First-principles data

Within r2SCAN molecular dynamics, the recoil ejection of TiO2 from the surface of TiN(100) partially O-substituted on the N sublattice at 5.6 per nm², initially bare (kick along the outward normal to the group TiO2 as a whole with ligands that it shared with its neighbours, which has 3 Ti-N and 8 O-Ti bonds to the surface and whose Ti lies 0.27 Å below the highest atom, 0.71 nm² cell at 0 K, one trajectory after a recoil of 17.42 eV) is found to have a z(8.35 fs) − z(0) for TiO₂ of 0.530 Å, a z(17.23 fs) − z(0) for TiO₂ of 1.06 Å, a z(26.5 fs) − z(0) for TiO₂ of 1.55 Å, a z(36.37 fs) − z(0) for TiO₂ of 2.01 Å, a z(50.58 fs) − z(0) for TiO₂ of 2.56 Å and a z(63.08 fs) − z(0) for TiO₂ of 3.00 Å.